DFT results

Within r²SCAN, Ti2Ni-type Hf₂Pt is found to have an average QTAIM charge of Hf of 1.32 e and an average QTAIM charge of Pt of -2.63 e.